At the LDA+U level, V2NiF12 (P-1) shows a magnetization M of 0.13 Bohr magnetons per atom.
At the DFT-PBEsol level, Fe4RuZr5 (P4/mmm) shows a magnetization M of 0.01 Bohr magnetons per atom.
At the DFT-r2SCAN level, CdAlNi12Mn2 (I4/mmm) shows a magnetization M of 0.80 Bohr magnetons per atom.
According to DFT-r2SCAN, TbRbS2 (R-3m) has a magnetization M of 1.50 Bohr magnetons per atom.
According to DFT-PBEsol, AlCo3Mn2(010) surface (Cmmm) (11.9 Å film) has a magnetization M of 1.37 Bohr magnetons per atom.
According to rev-vdW-DF2, OsHBr4Cl2 (P-1) has a magnetization M of 0.35 Bohr magnetons per atom.
According to DFT-HSE06, PuZn2 (Fd-3m) has a magnetization M of 1.86 Bohr magnetons per atom.
According to r²SCAN+rVV10, the (010) surface of La3Co2Ni4 (C2/m) (4.0 Å film) has a magnetization M of 0.36 Bohr magnetons per atom.
At the DFT-HSE06 level, Al4OsFe (Pmc2_1) shows a magnetization M of 0.35 Bohr magnetons per atom.
At the HSE06+D3(BJ) level, HfV2SnS8 (Pm) shows a magnetization M of 0.17 Bohr magnetons per atom.
According to DFT-HSE06, NiCo8Fe2Mn (Cmm2) has a magnetization M of 2.09 Bohr magnetons per atom.
At the optB88-vdW level, In3PtPd2U3 (P-6) shows a magnetization M of 0.76 Bohr magnetons per atom.
According to DFT-PBEsol, Ni6VGe6(10-11) surface (P6/mmm) (3.8 Å film) has a magnetization M of 0.09 Bohr magnetons per atom.
At the DFT-HSE06 level, PtMnSeS3 (Pm) (remark: not the ground state) shows a magnetization M of 0.50 Bohr magnetons per atom.
At the mBEEF level, the (001) surface of Ti2Cr2C3 (C2/m) (14.4 Å film) (remark: doubtful: the cells may be in different spin or electronic states, so their differences needn't come from the stated change) shows a magnetization M of 0.43 Bohr magnetons per atom.
According to DFT-PBEsol, a (100)-oriented film of Al2Ga2Mn3 (about 8 Å thick (on the ordered crystal's own axes), with Sn for the outermost Al) has a magnetization M of 1.13 Bohr magnetons per atom.
According to rVV10, a two-dimensional structure of VHfS2Se2 (Pm) (1 layer) has a magnetization M of 0.18 Bohr magnetons per atom.
At the DFT (LDA) level, CuCo2Ti3(10-10) surface (P-3m1) (14.5 Å film) shows a magnetization M of 0.00 Bohr magnetons per atom.
At the DFT-r2SCAN level, the (110) surface of MnPdGa2 (P4/mmm) (5.9 Å film) shows a magnetization M of 0.88 Bohr magnetons per atom.
At the DFT-PBEsol level, the (110) surface of CoPd4Al5 (P4/mmm) (8.5 Å film) shows a magnetization M of 0.03 Bohr magnetons per atom.
According to r²SCAN+rVV10, Cu2Ag3Co (C2/m) has a magnetization M of 0.32 Bohr magnetons per atom.
According to HSE03, Rh2UGe2 (P4/nmm) (remark: not the ground state) has a magnetization M of 0.49 Bohr magnetons per atom.
At the optB88-vdW level, CuPt2Co4 (R-3m) shows a magnetization M of 1.03 Bohr magnetons per atom.
According to SOGGA, Al6OsReU4(10-10) surface (P-3m1) (13.6 Å film) (remark: doubtful: the cells may differ in a second way, such as a distortion that only some of them made, so their differences needn't come from the stated change) has a magnetization M of 0.20 Bohr magnetons per atom.
At the DFT (LDA) level, CuPt2Co (R-3m) shows a magnetization M of 0.56 Bohr magnetons per atom.
According to DFT-PBEsol, Cu8Co(100) surface (I4/mmm) (11.3 Å film) has a magnetization M of 0.12 Bohr magnetons per atom.
At the DFT-PBEsol level, Rh3Mn2Si(010) surface (Cmmm) (12.6 Å film) shows a magnetization M of 1.42 Bohr magnetons per atom.
According to r²SCAN+D3(BJ)-ATM, TiV2O5 (Cmcm) has a magnetization M of 0.50 Bohr magnetons per atom.
According to DFT-HSE06, MnNbTaB4(010) surface (Imm2) (6.4 Å film) has a magnetization M of 0.44 Bohr magnetons per atom.
At the DFT-PBEsol level, wolframite nickel tungstate(110) surface (3.5 Å film) (remark: not the ground state) shows a magnetization M of 0.33 Bohr magnetons per atom.
At the BEEF-vdW level, Al2Ti6C(111) surface (Fm-3m) (14.1 Å film) shows a magnetization M of 0.19 Bohr magnetons per atom.
At the r²SCAN+rVV10 level, CoNiCu3Al5 (P4mm) shows a magnetization M of 0.07 Bohr magnetons per atom.